{"formula": "Zn2Rh3Mo(101) surface", "sg": "#123", "case": "5.4 Å film", "xc": "WC", "work function φ [eV]": 4.3}
{"formula": "K2HfH4F2", "sg": "Amm2", "xc": "DFT (r2SCAN)", "bulk elastic modulus [GPa]": 49}
{"formula": "NiZrGe", "sg": "#129", "case": "As_Ge defect, 1 in 8", "xc": "hybrid DFT (HSE06)", "electronic density of states near the Fermi level (within about 0.4 eV) [states/eV per atom]": 0.327}
{"formula": "Co3Ir4Ru", "sg": "#123", "xc": "r2SCAN+rVV10", "remark": "doubtful: it includes the strain energy of another functional's geometry", "formation energy from the elements [eV per atom]": 0.1}
{"formula": "DyRbO2", "sg": "#166", "xc": "hybrid DFT (HSE06)", "theoretical band gap E_g [eV]": 0.0}
{"formula": "Al5P4As", "sg": "#8", "case": "neutral F_i defect, 50-atom cell, from the pure elements", "xc": "r2SCAN+D4", "ΔE_f [eV]": -2.1}
{"formula": "Sn6MgBa2(11-20) surface", "sg": "#164", "case": "13.9 Å film", "xc": "hybrid DFT (HSE06)", "remark": "doubtful: it includes the strain energy of another functional's geometry", "surface energy σ [J/m²]": 0.5}
{"formula": "SbAsSe4", "sg": "#8", "xc": "DFT (r2SCAN)", "directionally averaged hole effective mass (harmonic mean) [m_0]": 0.261}